Computed values

In3Ga2PAs4 [Cm], (010) surface, 8.3 Å film by HSE06 => calculated band gap 1.73 eV
In2BiS4 [No. 74] by HSE06 => calculated band gap 0.00 eV